DFT results

Compound, Space group, Method, Computed electronic band gap [eV]
Sr7Fe2O10, R-3m, r²SCAN+U, 1.55